First-principles data

In1 N4 Sc2 Y1 (space group R3m), -1.2% biaxial strain in the (0001) plane | PBEsol | volume 12 Å³ per atom